Computed values

K2FeC4O4 (space group Fddd, orthorhombic), neutral K-site vacancy (V_K), 44-atom cell, from the pure elements by PBEsol => E_f 3.02 eV
Zr2WMoC4 (space group P2/m, monoclinic), neutral Zr-site vacancy (V_Zr) (site 1 of 2), 32-atom cell, from the pure elements by r²SCAN => E_f 5.18 eV